Simulation summary

With DFT (r2SCAN), we obtain for AlBe5HgCuTe8 (P-42m, tetragonal) a density of 5.58 g/cm³, an energy above competing phases of 38 meV/atom and a cohesive energy of 3.20 eV/atom. Calculations on a (0001) slab of Sn2Rh2Mg (P-3m1, trigonal) with DFT (r2SCAN) (remark: on (0001), nearest to Rh) yield a barrier to splitting gaseous H2 in r2SCAN of 0.55 eV and a transition-state energy for splitting H2 in r2SCAN of 0.55 eV.